Calculated properties

Compound	Space group	Case	Method	Remark	Result
clean InP(110) slab	-	band of the Mo-P stretch of P bonded to three In and Mo (mixed with the motion of the slab's own bonds; one mode per cell) at the reacting site after the step MoO2Cl2 → MoO2Cl* + Cl*, cell covering 1.5 square nanometres	rev-vdW-DF2	the product may have lower forms	ω_harm 388 cm^-1
adsorbed AlCl3 on RhAl(110) (mixed Al/Rh termination, F precoverage 11.9 nm⁻²)	-	1.01 nm² of surface per periodic cell	rev-vdW-DF2	this method missed its lab check on clean surfaces; the surface itself rearranges; the layer rearranges into a lower form than its reference; an adsorbed state may be short-lived; it may split as it lands; may include a further rebuilding of the surface; it binds differently on the clean surface	shift in adsorption energy vs. the clean surface (positive if weaker) 0.28 eV
Y,Gd-codoped polar orthorhombic (Pca2_1) ZrO2 with Y on 3.12% and Gd on 3.12% of the cation sites and compensating vacancies on 1.56% of the O sites	-	σ = 0, one Zr30YGdO63 SQS supercell, coherent polarization reversal with polar/spacer layer exchange	DFT-LDA	not checked against measurements	activation barrier for ferroelectric switching 28.9 meV per formula unit; relative energy of the reversed state (initial state = 0, dopants not redistributed) 17.3 meV per formula unit; Psp (half the switching charge along c) 49.6 μC/cm2
monoclinic HfO2	P21/c	As on Hf's site, charge +1	r2SCAN meta-GGA	-	d(As–O) to the closest O atom 1.81 angstrom; bond-stretching force constant k between As and its nearest O neighbor 10.0 eV/Å²; 2nd shortest As-O interatomic distance around As 1.84 angstrom; As–O stretching force constant for the 2nd nearest O atom 7.0 eV/Å²; As–O distance (3rd nearest O atom) 1.86 angstrom; As–O stretching force constant for the 3rd nearest O atom 6.0 eV/Å²
Ti	P63/mmc, No. 194	decohesion between adjacent (10-11) planes, fracture between adjacent planes of atoms initially 1.86 Å apart	r2SCAN+rVV10 on r2SCAN geometries	not checked against measurements; in r2SCAN the structure is unstable, or nearly so, even before it's strained; r2SCAN probably overstates the clean faces' magnetism	relaxed work of separation W_sep in the 1×1 surface cell (both surfaces combined) 4.31 J/m²; unrelaxed cleavage energy (total for both faces) 4.53 J/m²; rigid-block cohesive strength estimated at the separation of maximum traction in r2SCAN 19.8 GPa
rock-salt MgO	-	Al–vacancy complex (Al_Mg–V_Mg), charge -1, atom: Al with 6 O at 1.90 to 2.07 Å, part of the defect	r2SCAN meta-GGA	-	ground-state q_Bader(Al) 2.50 e
amorphous In-Ga-Zn oxide (In:Ga:Zn = 4:1:1)	-	In atom (bonded to 5 O; 3.15 Å from the defect) at an O vacancy holding one H (charge +1; as H on metal; the missing O was bonded to 3 In; nearest metals In at 2.1 Å, In at 2.3 Å, In at 2.5 Å, In at 3.1 Å and In at 3.2 Å)	LAK on r2SCAN geometries	such values missed their lab check, which had only other elements; a learned potential made the glass; the sign means little, as η is near 1	C_Q(¹¹⁵In) -277 MHz
luzonite Ga3AlAs4	P-43m, No. 215	O replacing As (O_As), ordered phase of the alloy	r2SCAN meta-GGA	-	d_min(O–Al), q = -1 1.76 angstrom; Δr(O) from the lattice site, q = -1 0.83 angstrom
Si-terminated C49-TiSi2(021) (axes a < c < b) under thermal ALD of TiSi2 with Ti(N(CH3)2)4 and SiH2I2 pulses in that sequence	-	doses: 10 Pa for 2 s then 100 Pa for 10 s, with 5 s purges	a mean-field microkinetic model on RPBE//rev-vdW-DF2 (worse than guessing on published processes)	this model missed its lab check; the model has no sink for the precursor's carbon, so any that stays limits growth; some by-products' volatility is assumed; no growth of TiSi2; that may be false, as this functional puts deposition too far uphill	net Si atom uptake per ALD cycle at 400 °C 0.00 atoms/nm²; net Ti atom uptake per ALD cycle at 400 °C 0.00 atoms/nm²
gas-phase MoHF5···AlH3 adduct formed prior to ligand exchange to MoH2F4 and AlH2F	-	S = 0	PW6B95-D3(BJ)//ωB97X-D3(BJ)	not checked against measurements	enthalpy relative to the separated reactants at 298 K -30.8 kJ mol⁻¹
β-Si3N4(10-10) with surface group densities of 4.5 nm⁻² for NH2 and 4.5 nm⁻² for NH	-	etch step (*N)2SiF2 + HCl(g) → (*N)SiClF2 + *NH (HCl breaking the Si-N back bond; once the site has reacted with 1 HF), computational cell spanning 1.32 nm² in the surface plane	HSE06-D3(BJ)//r2SCAN+rVV10 with a ωB97M-V cluster correction	r2SCAN+rVV10 missed its lab check on barriers; a higher saddle may lie on the way; the saddle covers only a later part of the step; the saddle covers only part of the step	Ea (reverse) 1.64 eV
amorphous indium gallium oxide with an atomic In:Ga ratio of 1:1	-	O atom (bonded to 2 In and 1 Ga at 1.83 to 2.11 Å), quenched structure 7, no defects	r2SCAN with semicore states	such values missed their lab check; a learned potential made the glass	oxygen-17 quadrupolar coupling C_Q 3.72 MHz
intact Hf–O bond close to the HfO2/Si(001) interface	-	1.7 Å into the amorphous HfO2 from interface 1, the upper (001) face of Si against HfO2, total charge 0, reaction: among the atoms of Hf-O + HF, a step that breaks Si-O, O-Hf, O-H and Hf-F and forms Si-F, O-H and O-Hf	HISS	one path at one site in one model; not checked against measurements	ΔE = E_final − E_initial 1.53 eV
zirconium carbide ZrC	Fm-3m, No. 225	V_C–F complex, F coordinated by 6 Zr, vacancy formation energy included, F referenced to F2 gas and removed C to elemental C	PBEsol on rescaled r2SCAN geometries	not checked against measurements	energy of solution ΔE_sol (ZPE not included) -3.58 eV; E_sol incl. r2SCAN ZPE -3.57 eV
TaN	P-62m	Fe migration by the interstitial mechanism	RPBE on r2SCAN geometries	not checked against measurements; a lower path may be missing	migration energy along [001] 1.38 eV; upper bound on the 3D migration barrier 2.17 eV
Al adatom on monolayer WS2, biaxial tensile strain ε = 3%, single-adatom limit	-	-	r2SCAN+rVV10	may depend on the cell and k-mesh	minimum adatom–S distance in the ground-state adsorption geometry 2.61 angstrom; vertical adatom height in the most favourable adsorption site, referenced to the clean surface's outermost atom 1.76 angstrom; q_Bader at the most stable adsorption site 0.97 e; abs(μ_spin) on the adatom (Hirshfeld, lowest site) 0.01 μB
interstitial H in a non-crystalline In-Hf-Zn mixed oxide (In:Hf:Zn = 3:1:2 by moles of metal)	-	Δμ = 0 relative to ½H2, EF = CBM, sample 6 with 145 atoms	DD-PBE0	a learned potential made the glass; not checked against measurements	defect formation energy at the lowest-energy site, q = +1 -0.93 eV; ΔEf(q = -1) at the lowest-energy site, with q = -1 limited to the hydride 0.04 eV
amorphous indium gallium zinc oxide with an atomic ratio of In:Ga:Zn = 1:2:1	-	O atom (bonded to 2 Ga and 1 Zn at 1.85 to 1.91 Å), quenched structure 6, no defects	r2SCAN with semicore states	such values missed their lab check; a learned potential made the glass	oxygen-17 quadrupolar coupling C_Q 4.88 MHz
initially clean Mo(110) with 10.7 S atoms added per nm²	-	recoil ejection of S from the surface, PKA: outermost S with 3 S–Mo bonds to the surface, E_PKA = 5.605 eV, direction: outward normal, cell: 0.84 nm², temperature: 0 K, one trajectory	r2SCAN molecular dynamics	-	net upward shift of the sulfur atom 9.38 fs into the trajectory 0.52 angstrom; net upward shift of the sulfur atom 21.23 fs into the trajectory 1.05 angstrom; net upward shift of the sulfur atom 37.96 fs into the trajectory 1.57 angstrom; net upward shift of the sulfur atom 57.39 fs into the trajectory 2.00 angstrom; net upward shift of the sulfur atom 87.11 fs into the trajectory 2.51 angstrom
wurtzite GaN	P63mc	S on N's site next to interstitial H, in its lowest form at each charge	HSE06 hybrid DFT	the pair may not be bound; not checked against measurements	ΔEf (q = +2, EF = E_VBM) at a hydrostatic volume change ΔV/V0 = -1.5% 325 meV; ΔEf (q = +2, EF = E_VBM) at a hydrostatic volume change ΔV/V0 = +1.5% -317 meV; strain-induced shift in formation energy under -2% in-plane biaxial strain on (001), q = +2, EF = E_VBM 734 meV; strain-induced shift in formation energy under +2% in-plane biaxial strain on (001), q = +2, EF = E_VBM -443 meV; change in defect formation energy at -1% strain under uniaxial stress along [100] for charge state +2, most favorable orientation, Fermi level at the VBM 179 meV; change in defect formation energy at +1% strain under uniaxial stress along [100] for charge state +2, most favorable orientation, Fermi level at the VBM -82 meV
Sn_n cluster (n = 2) on a clean wurtzite ZnO(10-10) slab	-	minimum-energy configuration found, non-reacted with the surface	r2SCAN+rVV10	this method missed its lab check; rests on an intact structure that is metastable against reacting with the surface	energy per atom to break the cluster up completely into isolated adatoms on the surface 0.52 eV; E_(N−1) + E1 − EN (adsorbed clusters and isolated adatom) 1.05 eV
(111)-oriented polar orthorhombic Hf0.5Zr0.5O2 (space group Pca2_1) between short-circuited (0001)-oriented ruthenium electrodes	-	6 cation planes thick, ordered alloy, hcp Ru strained to fit the film, abrupt single-domain model, polarization counted from cubic fluorite, with Sn in place of all the outermost cations at its top interface, polarized away from the top interface	r2SCAN+rVV10	the same calculation in HSE06 missed its lab check; the film became distorted at an interface	electron barrier height for polarization directed away from the interface 2.49 eV; electron SBH at the interface on the head side of the polarization vector 2.11 eV; φBp at the interface where P points from the electrode into the film 2.04 eV; hole injection barrier at the electrode to which the polarization points 2.42 eV
bixbyite In2O3	Ia-3	Gd on In's site, C2-symmetric In site, neutral, 1e20 defects/cm³	r2SCAN + T-matrix and Boltzmann transport	this method missed its lab check	average phonon-defect scattering rate at 0.5 THz due to force-constant changes only 0.0043 ns⁻¹; average phonon-defect scattering rate at 1 THz due to force-constant changes only 0.067 ns⁻¹; average phonon-defect scattering rate at 1.5 THz due to force-constant changes only 0.37 ns⁻¹; average phonon-defect scattering rate at 2 THz due to force-constant changes only 1.6 ns⁻¹; average phonon-defect scattering rate at 3 THz due to force-constant changes only 10 ns⁻¹; average phonon-defect scattering rate at 4 THz due to force-constant changes only 8.5 ns⁻¹
zinc-blende SiGe	F-43m, No. 216	W in an interstitial position (W_i), an ordered alloy, charge +1, spin 1/2, about C3v symmetry, nucleus: Si with 4 Ge at 2.40 to 2.51 Å and 1 W at 2.44 Å, 2.44 Å from the atom with the most spin, mean of 3 alike	DD-PBE0 on HSE06 geometries	sensitive to the k-mesh; the isotropic part lacks core polarization	Fermi-contact hyperfine coupling a for silicon-29 2.15 MHz; b(²⁹Si) (A∥ = a + 2b) -1.35 MHz